## YMn2GeSi [I4mm]
rMS-RPBEl results
V/N: 16.2 Å³ per atom

## BaAu4ZnIn [I-4m2]
HSE06 hybrid DFT results
computed bandgap: 0.00 eV

## HfCoNiSi3 [R3m], at 4 GPa
PET-OMat-S (machine-learned potential) results
lowest q = 0 optical phonon frequency ν_opt (minus sign if imaginary): 109.9 1/cm

## La2GaFeO6 [R-3]
r²SCAN+rVV10 results
remark: not the ground state
highest spin magnetic moment among all atomic sites: 4.029 μB

## double perovskite Ba2ScNbO6 [Fm-3m], at 16 gigapascals
r2SCAN meta-GGA results
remark: doubtful: two programs disagree under PBEsol
lattice thermal conductivity at 300 K, averaged over x, y and z: 10.60 W m⁻¹ K⁻¹
orientation-averaged phonon thermal conductivity at 300 K for isotopically pure material: 10.64 W m⁻¹ K⁻¹

## PdSi2 [Fm-3m]
r²SCAN+rVV10 results
V/N: 15.9 Å³ per atom

## Ti3Mn [Immm], at 6 gigapascals
DFT-LDA results
computed bandgap: 0.00 eV

## ordered Ba2Si0.5Ge0.5O4 [Pmn2_1]
PET-OMat-S (machine-learned potential) results
remark: without LO-TO splitting
highest-frequency Γ mode without LO–TO splitting: 871 1/cm

## SrLaRu [Cmcm]
MACE-MPA-0 (machine-learned potential) results
enthalpy of formation: -0.04 eV per atom

## Y3TiRu4 [P4/mmm]
DFT (PBEsol) results
enthalpy of formation: -0.31 eV per atom

## ordered Mg0.25Cd0.5Zn0.25O [Imma]
HISS+SOC results
computed bandgap: 2.86 eV

## Rb2AgRhF6 [Fm-3m]
r2SCAN meta-GGA results
computed bandgap: 1.97 eV

## Ti3Se2 [I4/mmm], fixed Hf3Se2 cell
r²SCAN+rVV10 results
average nearest-neighbor distance ⟨d_NN⟩: 2.627 angstrom
mean first-shell distance at the Ti site: 2.857 angstrom

## Li2GeSe3 [Imm2]
TASK results
harmonic average of the effective mass of holes over crystal directions: 0.987 m0

## CrGa2S4 [P-3m1], +0.75% biaxial strain in the (0001) plane
r²SCAN+rVV10 results
computed bandgap: 0.00 eV

## Sc3Ga4Si2 [P-62m]
DFT (PBEsol) results
V/N: 16.9 Å³ per atom